First-principles data

## Nb2Mo (I4/mmm), (100) surface, 8.0 Å film
SevenNet-0 (machine-learned potential) results
surface formation energy: 2.80 J/m^2

## Hf2NbGa (P4/mmm), (110) surface plane, 4.9-Å-thick slab
PET-MAD-S 1.6 (machine-learned potential) results
surface formation energy: 1.92 J/m^2

## Au2SnSb2 (R-3m), (10-11) surface plane, 10.6-Å-thick slab
r2SCAN+D3(BJ) results
surface formation energy: 0.92 J/m^2

## LaBiO2Se (P21/m), (010) surface, 6.1 Å film
HSE06 hybrid DFT results
surface formation energy: 0.64 J/m^2

## In2GaN3 (P-3m1), (11-20) surface plane, 9.6-Å-thick slab
r2SCAN meta-GGA results
remark: doubtful: the cells may differ in a second way, such as a distortion that only some of them made, so their differences needn't come from the stated change
surface formation energy: 1.54 J/m^2

## Tl2HgGeTe4 (I-42m), (100) surface plane, 12.5-Å-thick slab
MACE-MPA-0 (machine-learned potential) results
surface formation energy: 0.07 J/m^2

## Nb2CrRu (P4/mmm), (110) surface plane, 4.4-Å-thick slab
r2SCAN meta-GGA results
surface formation energy: 2.44 J/m^2

## BaAuGe2 (Cmcm), (001) surface, 4.5 Å film
SevenNet-0 (machine-learned potential) results
surface formation energy: 0.52 J/m^2

## PuSb (Fm-3m), (001) surface, 9.2 Å film
DFT (PBEsol) results
surface formation energy: 0.75 J/m^2

## Ti3VC2N2 (Cm), (010) surface plane, 4.5-Å-thick slab
MACE-MPA-0 (machine-learned potential) results
surface formation energy: 3.12 J/m^2

## AgSbSe (Pnma), (010) surface plane, 10.7-Å-thick slab
DFT (PBEsol) results
surface formation energy: 0.37 J/m^2

## AgCu4 (P4/mmm), (110) surface plane, 7.6-Å-thick slab
r2SCAN meta-GGA results
surface formation energy: 1.48 J/m^2

## ordered InCl0.6I0.4 (C2/m), (100) surface plane, 19.0-Å-thick slab
WC results
remark: doubtful: it includes the strain energy of another functional's geometry
surface formation energy: 0.10 J/m^2

## Cu8Ge (I4/mmm), (100) surface plane, 3.8-Å-thick slab
PET-OMat-S (machine-learned potential) results
surface formation energy: 1.64 J/m^2

## CaMnSb2 (P4/nmm), (100) surface, 6.4 Å film
DFT (PBEsol) results
remark: not the ground state
surface formation energy: 0.79 J/m^2

## CaRuRhC2 (I-4m2), (100) surface plane, 14.8-Å-thick slab
r2SCAN+SOC results
surface formation energy: 1.45 J/m^2